GaVO4 (P-1, No. 2)
functional: r2SCAN+U
static k value: 10.2